Simulation summary

A surface Cu atom (bonded to 8 Cu, and to O of the adsorbate; 0.1 Å above the adsorbate-free surface's top heavy atom; one of 4 alike) beside reacted O3 (split into O (on Cu) and O2 (on Cu)) on clean Cu(100) (θ = 0.99 nm⁻²) was studied in RPBE ΔSCF on r²SCAN+rVV10 geometries (remark: other products may be lower), where its BE(Cu 2p3/2) relative to the Fermi edge with single-line experimental calibration equals 932.32 eV and its XPS chemical shift of Cu 2p3/2 from the substrate component equals -0.49 eV.